GGA-PBEsol gives TaMo₆ (space group No. 166) (+2% biaxial strain parallel to (0001), zero out-of-plane strain) (remark: without LO-TO splitting) a highest Γ-point phonon frequency of 222 cm⁻¹.
HISS gives LaNi₄Cu (space group No. 216) (remark: without LO-TO splitting) a highest Γ-point phonon frequency of 299 cm⁻¹.
PET-OMat-S (machine-learned potential) gives HfMoGe₄ (space group No. 12) (remark: without LO-TO splitting) a highest Γ-point phonon frequency of 212 cm⁻¹.
SevenNet-0 (machine-learned potential) predicts that Ga₆P₂As₃Sb (space group No. 115) (+1% biaxial strain parallel to (001)) (remark: without LO-TO splitting) has a highest Γ-point phonon frequency of 319 cm⁻¹.
r²SCAN gives SnGe₄C (space group No. 119) (P = 3 GPa) (remark: without LO-TO splitting) a highest Γ-point phonon frequency of 511 cm⁻¹.
GGA-PBEsol gives NaSbTe2 (space group R-3m) (remark: without LO-TO splitting) a highest Γ-point phonon frequency of 164 cm⁻¹.
GGA-PBEsol predicts that ilmenite-type ZnGeO3 (space group R-3) (-1.2% biaxial strain in the (0001) plane) (remark: without LO-TO splitting) has a highest Γ-point phonon frequency of 690 cm⁻¹.
HSE gives Rh2NiAl (space group P4/mmm) (remark: without LO-TO splitting) a highest Γ-point phonon frequency of 322 cm⁻¹.
PET-OMAD-S (machine-learned potential) gives InGa2P2Sb (space group Imm2) (-0.75% uniaxial strain along [010]) (remark: without LO-TO splitting) a highest Γ-point phonon frequency of 330 cm⁻¹.
GGA-PBEsol gives WSi₂C₃ (space group No. 44) (uniaxially strained by +0.75% along [001]) (remark: without LO-TO splitting) a highest Γ-point phonon frequency of 754 cm⁻¹.
SevenNet-l3i5 (machine-learned potential) gives Al₃PBi₂ (space group No. 156) (remark: without LO-TO splitting) a highest Γ-point phonon frequency of 351 cm⁻¹.
PET-OMAD-S+D3(BJ) (machine-learned potential) predicts that Ga₆Se₅S (space group No. 156) (uniaxially strained by +2.4% along [1-100]) (remark: without LO-TO splitting) has a highest Γ-point phonon frequency of 322 cm⁻¹.
HSE predicts that ScTiP₂ (space group No. 166) (remark: without LO-TO splitting) has a highest Γ-point phonon frequency of 378 cm⁻¹.
BEEF-vdW gives AgCuSb (space group No. 216) (-1.5% biaxial strain parallel to (001)) (remark: without LO-TO splitting) a highest Γ-point phonon frequency of 168 cm⁻¹.
GGA-PBEsol gives ZnLaAg₂ (space group No. 166) (remark: without LO-TO splitting) a highest Γ-point phonon frequency of 162 cm⁻¹.
GGA-PBEsol gives LaTiPt₂Al (space group No. 119) (remark: without LO-TO splitting) a highest Γ-point phonon frequency of 315 cm⁻¹.